First-principles data

Calculations on F on N's site next to interstitial H in wurtzite GaN [P63mc] (charge +1, C1 symmetry, atom: the defect's H, with 2 Ga and 1 F as neighbours) with DFT (r2SCAN) yield an on-site force constant (stiffest axis, with all other atoms held) of 13.1 eV/Å², an on-site force constant (middle axis, with all other atoms held) of 3.86 eV/Å², an on-site force constant (softest axis, with all other atoms held) of 2.11 eV/Å² and a harmonic zero-point energy with H less that with D of 65 meV.

With RPBE//r2SCAN+rVV10, we obtain for an inhibitor layer of FC6H4NH2 (bound by FC6H4NH2 → C6H5NF* + ½ H2) on clean W(110) surface (cell footprint 1.48 nm²) (remark: r2SCAN+rVV10 missed its lab check on layers' densities and losses) a reaction energy per added molecule (from 0 to 0.7 per nm²) of -0.78 eV, a reaction energy per added molecule (from 0.7 to 1.3 per nm²) of -0.90 eV, a reaction energy per added molecule (from 1.3 to 2 per nm²) of 0.50 eV, a reaction energy per added molecule (from 2 to 2.7 per nm²) of 0.19 eV and a reaction energy per added molecule (from 2.7 to 3.4 per nm²) of 1.25 eV.

With RPBE, we obtain for Co at the Σ11 (113)[1-10] symmetric tilt grain boundary in fcc Cu (1.18 solute atoms per nm²) (remark: the same calculation in r2SCAN missed its lab check; the solute's site lies off the boundary plane) a segregation energy from its most stable site in bulk Cu (negative if bound) (most stable site) of 0.01 eV.

Calculations on a polar o-phase (Pca21) ZrO2 (111) film with 5 layers of metal ions and vacuum on both sides (bulk P along [001], H2O surface density of 2 per 46 Å² on each of the two faces) with r2SCAN on r2SCAN+rVV10 geometries (remark: the same calculation in r2SCAN+rVV10 missed its lab check; includes the effect of the field from its faces' net charge; it may have no barrier to the lower form; only metastable) yield an energy change from the bare film (per H2O taken up, negative if favorable) of -1.328 eV.

Calculations on O on N's site next to interstitial O in β-Si3N4 [P63/m] (charge 0, spin 1/2, on the N site with 3 Si at a mean 1.73 Å, about Cs symmetry, nucleus: O with 1 Si at 1.64 Å, part of the defect and with the most spin) with PBEsol on HSE06 geometries yield an isotropic ¹⁷O hyperfine coupling a of -29.8 MHz, an axial ¹⁷O hyperfine coupling b (A∥ = a + 2b) of -88.2 MHz, a quadrupole coupling eQVzz/h of ¹⁷O of -8.53 MHz and a net spin on the atom (in its Voronoi cell) of 0.554 electrons.

Calculations on migration of the Cu interstitial in bixbyite In2O3 [#206] (path: the lowest for long-range travel, charge +2) with hybrid DFT (HSE06) (remark: a rival form or path lies close; the supercell may bias an open shell's anisotropy; not checked against measurements) yield a lowest principal value of the saddle's elastic dipole less the ground state's orientation average (positive if it expands the crystal) of 4.1 eV, a middle principal value of the saddle's elastic dipole less the ground state's orientation average (positive if it expands the crystal) of 4.8 eV and a highest principal value of the saddle's elastic dipole less the ground state's orientation average (positive if it expands the crystal) of 7.7 eV.

Calculations on the C–C complex (C_Si–C_i) in Si (lowest-energy structure taken separately for each charge) with DD-r2SCAN yield a relaxation volume (charge -1, Fermi level at the valence band top) of -8.8 Å³, a relaxation volume (charge -1, Fermi level at the conduction band bottom) of -6.1 Å³, a slope of the formation energy with tensile biaxial strain in the (001) plane (charge -1, Fermi level at the valence band top, minimum over orientations) of -36 meV/%, a slope of the formation energy with tensile biaxial strain in the (001) plane (charge -1, Fermi level at the valence band top, maximum over orientations) of 279 meV/%, a slope of the formation energy with tensile strain under uniaxial stress along [110] (charge -1, Fermi level at the valence band top, minimum over orientations) of -17 meV/% and a slope of the formation energy with tensile strain under uniaxial stress along [110] (charge -1, Fermi level at the valence band top, maximum over orientations) of 132 meV/%.

Calculations on NTi [#225] (compressed along the [110] axis, cell otherwise free to relax) with RPBE (remark: not checked against measurements; in r2SCAN an instability sets in before the peak) yield an ideal compressive strength (first peak of the true stress) of 129.1 GPa and an engineering compressive strain at the peak stress of 25.2 %.

Calculations on S at the Co position (S_Co) in CoSi2 [#225] with PBEsol + defect scattering theory (remark: not checked against measurements) yield a residual resistivity in the dilute limit of 12.2 μΩ cm per at.%.

With hybrid DFT (HSE06), we obtain for W substituting for Ga, with H added, near the a-Al2O3/a-InGa3Zn2O8 interface (z = 0.6 Å into amorphous InGa3Zn2O8, with z = 0 at interface 1) (remark: one site in one model; includes a wider rearrangement of the stack; the passivant doesn't stay bonded at the defect; an unsure charge correction; not checked against measurements) a passivation reaction energy (negative if exothermic) exchanging atoms with H2 molecules (Fermi level at mid-gap of amorphous InGa3Zn2O8) of -3.56 eV.

With LAK on r2SCAN geometries, we obtain for a Ga atom (bonded to 5 O; 2.43 Å from the defect) at an O vacancy holding two H (charge +2; as one H on metal and a hydroxyl; the missing O was bonded to 1 In and 2 Ga; nearest metals Ga at 2.0 Å, In at 2.0 Å, Ga at 2.5 Å, Zn at 3.5 Å and Ga at 3.5 Å) in amorphous oxide with a metal composition of In:Ga:Zn = 2:3:1 (remark: such values missed their lab check; a learned potential made the glass) a quadrupole coupling C_Q of ⁷¹Ga of 17.4 MHz.

With PBEsol on r2SCAN+rVV10 geometries, we obtain for Al impurity replacing Hf at the 180° DW on (010) in the polar o-phase (Pca2_1) of Hf0.5Zr0.5O2 (with the tetragonal pattern kept and the polar layers in register, cations ordered in planes that alternate along c, at -2% biaxial strain across the polar axis, charge -1, defect at (0, 0, 0) of the non-polar parent's cell, one defect per 53 Å² of wall, wall moving with oxygen staying in its cation tetrahedron) (remark: not checked against measurements) a barrier for the same area of wall without the defect of 0.130 eV.

With detailed balance with unit sticking on optB88-vdW//rev-vdW-DF2, we obtain for Al(Me-amd)(CH3)2 adsorbed on Ru(10-11) (Me-amd: N,N'-dimethylacetamidinate) (remark: the same calculation in rev-vdW-DF2 missed its lab check on binding energies; some starts fell apart, so it may be short-lived) a log10 of the desorption rate constant in s⁻¹ (200 °C) of -8.6, a log10 of the desorption rate constant in s⁻¹ (300 °C) of -3.2 and a log10 of the desorption rate constant in s⁻¹ (400 °C) of 0.6.

Calculations on F on O's site next to interstitial H in β-Ga2O3 [C2/m] (charge 0, at a 3-fold site of O, C1 symmetry, local vibrational mode: the 2nd highest of 3, mainly a stretch of Ga-H) with DFT (r2SCAN) yield a share of the mode's kinetic energy (on the defect's H) of 0.95.

With PBE0-D3(BJ), we obtain for gaseous ZnCl2(OH2) a Zn-Cl distance (centre to ligand) of 2.107 Å, a Zn-O distance (centre to ligand) of 2.136 Å, an intrinsic atomic orbital charge on the central Zn of 1.37 e and a Bader charge on the central Zn of 1.17 e.

With scalar-relativistic ωB97M-V, we obtain for an isolated pair of neutral Sn atoms (lowest electronic state found, relative to the separate atoms) (remark: not checked against measurements) an interaction energy (0.8 Å apart) of 710.5 eV, an interaction energy (0.9 Å apart) of 454.6 eV, an interaction energy (1 Å apart) of 289.0 eV, an interaction energy (1.1 Å apart) of 183.1 eV, an interaction energy (1.2 Å apart) of 116.6 eV and an interaction energy (1.3 Å apart) of 74.88 eV.

Calculations on a 6-atom W cluster on Rh(111) (lowest form found, unreacted with the surface) with r2SCAN+rVV10 (remark: this method missed its lab check; a larger cell may hold a lower, longer shape; the program warned about an electronic state; the slab's magnetism may be an artefact) yield a binding energy per atom against isolated adatoms (positive if bound) of 0.48 eV, an energy per atom relative to the bulk metal of 1.50 eV, a binding energy per atom against free atoms (positive if bound) of 6.85 eV, an energy to split into adsorbed clusters of 4 and 2 atoms of 1.68 eV and an energy to split into adsorbed clusters of 3 and 3 atoms of 1.24 eV.

With binary-encounter-Bethe (BEB) theory on Hartree-Fock orbitals with an ωB97M-V threshold, we obtain for gaseous nPrOH (name: 1-propanol) (remark: not checked against measurements) an electron energy at the peak of the ionization cross section of 81 eV.

Calculations on the gas-phase reaction RuCp2 → RuCp + Cp with PBE0-D3(BJ) (remark: not checked against measurements) yield a reaction enthalpy at 298 K of 576.0 kJ/mol and a reaction entropy at 298 K and 1 bar of 241 J/(mol K).

Calculations on the gas-phase reaction Ba(OtBu)2 → Ba(OtBu) + OtBu with CCSD(T)//PBE0-D3(BJ) (remark: not checked against measurements) yield a bond dissociation enthalpy at 298 K of 393.9 kJ/mol.

Calculations on the aqueous conversion of [ReO3F(H2O)2] (distorted octahedral, singlet) to [ReO3F(H2O)] (trigonal bipyramidal, singlet) (balanced by liquid water) with PBE0-D3(BJ)/SMD//B3LYP-D4 with no outer waters (remark: not checked against measurements) yield a standard Gibbs energy change at 25 °C of 5.2 kJ/mol.

Calculations on the second transition state in the aqueous cleavage of the Si-N bond of Si(NH2)3-NH2 (a cluster model of silicon nitride) by HF with H3PO4 (3 further explicit waters, etchant at 1 mol/L, its parts already together, associative path; at this point: H transfer) with B3LYP-D4/C-PCM yield a Si-N distance (bond to the leaving group) of 1.972 Å and a magnitude of the imaginary frequency of 981 cm-1.

Calculations on the acid dissociation [MoO2(OH)(H2O)3]⁺(aq) ⇌ [MoO2(OH)2(H2O)](aq) + H2O + H⁺(aq) with PBE0-D3(BJ)/SMD//B3LYP-D4 with 12 explicit outer waters (remark: the same calculation in ωB97M-V/SMD missed its lab check; the method's mean absolute error on like measurements is 2.2 log units) yield a pKa at 25 °C of 0.9.

With PBEsol ΔSCF on r2SCAN+rVV10 geometries, we obtain for a Ti atom (bonded to 4 Cl, and to O of the surface) of intact adsorbed TiCl4 on hydroxylated MgO(111) substrate with 13.1 × 10¹⁴ bridging OH groups/cm² (adsorbed at a surface density of 1.09 × 10¹⁴ per cm²) (remark: its lab check passed, but had no case like this; its calibration, in a metal, may not carry over; a bond of the surface opens; less sure, as electrons probably drifted into a level that the hole pulls down; less sure for a transition metal in a compound) a core-level Ti 2p3/2 binding energy (from the vacuum level of the adsorbate-free surface, calibrated to one measured line) of 460.02 eV.